Simulation summary

Compound; Space group; Functional; Remark; Electron effective mass [m_0]
Cu2MgGeS2Se2; C2, no. 5; DFT (r2SCAN); -; 0.16
C6H6INO; P21, no. 4; DFT (LDA); doubtful; 6.66